{"formula": "bilayer of α-In₂Se₃-type Al₂Se₃ (fourfold side down) on α-In₂Se₃-type Al₂Se₃ (fourfold side up) sliding from AcBbA BcCaB to AcBbA CaAbC stacking", "case": "stacking written from the bottom layer up, anion sites capitalized", "xc": "rev-vdW-DF2", "remark": "not checked against measurements; sensitive to the choice of valence shells; a change to the β form may be easier than sliding", "E_barrier for interlayer sliding [meV per unit cell]": 14.13, "areal sliding energy barrier [meV/Å^2]": 1.151}